When 151Eu Mössbauer spectroscopy of EuLiFr<sub>2</sub>Br<sub>6</sub> (Fm-3m, #225) is calculated with r2SCAN+rVV10, the Eu isomer shift relative to EuF<sub>3</sub> is -1.3 mm/s.
When 151Eu Mössbauer spectroscopy of EuCeOS<sub>2</sub> (P4/nmm, #129) is calculated with r2SCAN, the Eu isomer shift relative to EuF<sub>3</sub> is -5.7 mm/s, the nuclear quadrupole coupling constant of europium is 11.23 mm/s, the EFG V<sub>zz</sub> (Eu) is 8.93 ×10²¹ V/m² and the η of the EFG at Eu is 0.00.